Calculated properties

DFT-r2SCAN predicts that Li4EuNbN4 [P2/m] has a K0 of 114 GPa.

DFT-r2SCAN predicts that TiVC2 [P63/mmc] (spin-unpolarized) has a K0 of 289 GPa.